DFT results

Within LAK on r2SCAN geometries, Se-doped 3C-SiC (F-43m) with 6.25% of the C sites substituted (3.0×10²¹ cm⁻³) (neutral dopants arranged periodically, fixed undoped r2SCAN cell, without spin-orbit interaction) (remark: not checked against measurements) is found to have a number of free electrons per dopant of 2.

Within r2SCAN+rVV10, a neutral S atom on C's site in H-covered 4H-SiC(11-20) (1.07 nm² cell) (remark: the dopant has lost some of that site's bonds) is found to have a change in the cell's outward dipole (with S in the top atomic layer, from the slab with S in the fifth atomic layer) of 0.06 e Å and a change in the cell's outward dipole (with S in the top atomic layer, without that site's H, from the slab with S in the fifth atomic layer) of -0.11 e Å.

Within ωB97X-D3(BJ), gaseous WO(CH3O)3Cl is found to have a dipole moment of 2.35 D.

the gas-phase protolysis Ni(EtCp)2 + CH3OH → Ni(CH3O)(EtCp) + EtCpH (EtCpH: 1-ethylcyclopentadiene) was studied in transition-state theory with Eckart tunneling on r2SCAN-D4//ωB97X-D3(BJ) (remark: the same calculation in ωB97M-V missed its lab check on rates), where its log10 of the rate constant in cm³ molecule⁻¹ s⁻¹ (100 °C, high-pressure limit) equals -24.9, its log10 of the rate constant in cm³ molecule⁻¹ s⁻¹ (200 °C, high-pressure limit) equals -22.8, its log10 of the rate constant in cm³ molecule⁻¹ s⁻¹ (300 °C, high-pressure limit) equals -21.3 and its log10 of the rate constant in cm³ molecule⁻¹ s⁻¹ (400 °C, high-pressure limit) equals -20.3.

Within HISS, an O vacancy with 2 N in place of 2 O beside it near the interface of amorphous Al2O3 on β-Ga2O3(-201) (1.1 Å deep, β-Ga2O3 side of interface 1) (remark: one site in one model; shallow levels aren't counted; involves a charge at which two N have bonded as N2 or its anion; the defect moves or rebonds away from this site; includes a wider rearrangement of the stack; a broken-symmetry spin state) is found to have a stable charge with the Fermi level at the VBM of β-Ga2O3 of 6 e and a stable charge with the Fermi level at the CBM of β-Ga2O3 of -2 e.

Within r2SCAN+rVV10, ZrCp(NMe2)3 adsorbed on amorphous HfO2 with 6.7 F per nm² (molecularly adsorbed at 0.84 per nm²) (remark: not checked against measurements; one small patch, and a learned potential made the glass; the surface is metastable, as it has a lower form) is found to have an adsorption energy (negative if bound) of -2.56 eV.

a Si dangling bond (backed by three C) with N in place of the Si near the interface of nitrided SiO2 on the polar faces of 4H-SiC (interface 1, nitrided SiO2 against the Si face ((0001)) of 4H-SiC, 0.7 Å into the 4H-SiC) was studied in HSE (remark: one site in one model), where its net spin moment (charge state -2) equals 0.00 μB, its length of the N atom's shortest bond, to C (charge state -2) equals 1.527 Å and its intrinsic atomic orbital (IAO) charge of the N atom (charge state -2) equals -0.60 e.

A Zn atom (bonded to 4 O at 1.90 to 2.07 Å) (the lower in coupling of 2 such) in a-Ga-Zn-O (cation ratio Ga:Zn = 1:5) (defect-free, melt-quenched sample 5) was studied in LAK on r2SCAN geometries (remark: such values missed their lab check; a learned potential made the glass), where its quadrupole coupling C_Q of ⁶⁷Zn equals 22.9 MHz.

The K_Al defect in wurtzite AlN in #186 (spin-polarized, total moment 0 μB at charge state 0 and 1 μB at charge state -1) was studied in DD-r2SCAN (remark: the spin is unsure; may be a broken-symmetry spin state; such barriers missed their lab check, and real ones can be far lower), where its Marcus capture barrier (hole capture at charge -1) equals 0.47 eV.

Cl on O's site in cubic Y2O3 in Ia-3 (charge 0, spin 1/2, about C1 symmetry, nucleus: Y with 6 O at 2.23 to 2.37 Å, 3.54 Å from the atom with the most spin) was studied in DD-PBE0 on HSE06 geometries (remark: hardly checked against measurements for such a metal; the orbital term is left out, and may be large; the isotropic part lacks core polarization), where its isotropic ⁸⁹Y hyperfine coupling a equals -25.5 MHz and its axial ⁸⁹Y hyperfine coupling b (A∥ = a + 2b) equals -3.24 MHz.

the gas-phase formation of RuOClF3 and TiCl3F from RuOF4 and TiCl4 via ligand exchange was studied in ωB97X-D3(BJ), where its reaction entropy at 298 K and 1 bar equals 23.0 J/(mol K) and its zero-point contribution to the reaction enthalpy equals -0.3 kJ/mol.

Within rev-vdW-DF2, Ti(N(CH3)2)2Cl2 adsorbed on Si-terminated C49-TiSi2(021) (axes a < c < b) (remark: this method missed its lab check; some starts fell apart, so it may be short-lived) is found to have an adsorption energy (negative if bound) of -1.69 eV and a formation energy (against Ti(s), CH4(g), NH3(g), HCl(g) and H2(g)) of -1.65 eV.

The reaction Si(SiH3)4(g) + H* → Si(SiH3)3* + SiH4(g) (exchange with a surface group; the two bonds swap partners) at a surface Si atom on Si(111) surface with H termination (1.15 nm² slab cell) was studied in r2SCAN+rVV10, where its length of the new Si-Si bond in the product equals 2.37 Å.

Within r²SCAN, Al on Si's site next to Hf on Si's site in alpha-quartz SiO2 in P3221 (charge 0, C1 symmetry, atom: the defect's Al, with 4 O as neighbours) is found to have an on-site force constant (stiffest axis, with all other atoms held) of 37.7 eV/Å², an on-site force constant (middle axis, with all other atoms held) of 27.9 eV/Å² and an on-site force constant (softest axis, with all other atoms held) of 15.2 eV/Å².

Within GGA-PBEsol, lanthanum diffusion along the Σ5 (210)[001] symmetric tilt grain boundary in fcc rhodium (remark: the same calculation in r2SCAN missed its lab check) is found to have an activation energy including any defect formation (along [001]) of 3.45 eV and an activation energy including any defect formation (along [1-20]) of 4.26 eV.

The Al_Ru defect in ruthenium silicide RuSi in #221 (Δμ_i ≤ 0 and vacancy E_f ≥ 0 as the only bounds on the rich limits, no limits from other compounds) was studied in PBEsol on r2SCAN geometries (remark: not checked against measurements; may not be converged with the cell's size), where its solution energy (Ru-rich, Al from bulk Al) equals 2.45 eV and its solution energy (Si-rich, Al from bulk Al) equals 1.53 eV.

Within DD-r2SCAN, the (H_i–Zr_Al) defect complex in alpha-Al2O3 in #167 (most stable geometry for each charge state) (remark: not checked against measurements) is found to have a relaxation volume (charge 0) of 13.2 Å³, a slope of the formation energy with tensile biaxial strain in the (001) plane (charge 0) of -466 meV/% and a slope of the formation energy with tensile strain under uniaxial stress along [100] (charge 0) of -164 meV/%.

Within r²SCAN, Hf on the Si site near the interface of HfO2 on Si(001) (1.3 Å into the Si from interface 2, the lower (001) face of Si against HfO2, at a site bonded to 4 Si, Fermi level at the VBM of Si, against hcp Hf and Si) (remark: one site in one model; includes a wider rearrangement of the stack; not converged with the cell's size; its depth differs with its charge; not checked against measurements) is found to have a formation energy (charge +2) of 1.21 eV.

Si migration by the interstitial mechanism in MoC in P-6m2 was studied in HSE06 on r2SCAN geometries (remark: not checked against measurements; a hybrid on so coarse a k-mesh is unreliable in a metal), where its migration barrier (within the (001) plane) equals 2.03 eV.

Within r²SCAN, K on Ce's site in ceria (CeO2) in Fm-3m is found to have a Bader charge of the K atom (defect charge +1) of 0.84 e, a Bader charge of the K atom (defect charge -1) of 0.82 e and a Bader charge of the K atom (defect charge -3) of 0.80 e.

The reaction ZnEt2 → ZnEt* + Et* (dissociative adsorption) on unpassivated Ag(111) surface (1.15 nm² slab cell) was studied in transition-state theory on RPBE//r2SCAN+rVV10 (remark: r2SCAN+rVV10 missed its lab check on barriers), where its log10 of the rate of crossing the barrier in s⁻¹ (from the gas at 1 Torr, per free site, 200 °C) equals -8.2, its log10 of the rate of crossing the barrier in s⁻¹ (from the gas at 1 Torr, per free site, 300 °C) equals -6.6 and its log10 of the rate of crossing the barrier in s⁻¹ (from the gas at 1 Torr, per free site, 400 °C) equals -5.4.

the aqueous Si(OSiH3)3-OH + NH3 reaction (Si–O cleavage, SiO2 cluster model) (3 additional explicit H₂O, etchant at 1 mol L⁻¹, associative reaction path) was studied in ωB97M-V/SMD//B3LYP-D4 (remark: this method missed its lab check; the change with temperature is unreliable), where its Gibbs energy barrier at 80 °C (largest rise from the reactants or any minimum reached first) equals 149.1 kJ/mol and its log10 of the Eyring rate per bond in s⁻¹ (80 °C, 1 mol/L of etchant) equals -9.2.

An ordered monolayer of the amine C4H11N (R-NH2 → RNH2*, R = butyl) on bare θ-TaN(0001), ending in Ta (grafting density 4.48 molecules/nm², 1 per simulation cell) was studied in BEEF-vdW on rev-vdW-DF2 geometries (remark: this kind of calculation missed its lab check; such changes were mostly too negative), where its change in work function on coating equals -2.73 eV.

Rh_i in amorphous Zr2Al2O7 (q = +1 e, Fermi level in mid-gap, arithmetic mean over the global-minimum sites of the cells) was studied in r²SCAN (remark: not checked against measurements; a learned potential made the glass), where its solution energy (against bulk Rh) equals 2.05 eV and its solution energy (against a free Rh atom) equals -3.36 eV.